[DFT-r2SCAN] InGaZnO4 [P2/m], N on O's site, with its cations ordered, in its lowest form at each charge (remark: not checked against measurements): transition level above valence band (0/-1) = 1.29 eV, pressure coefficient of the transition level's height above the valence band (0/-1) = -7 meV/GPa, pressure coefficient of the transition level's depth below the conduction band (0/-1) = 27 meV/GPa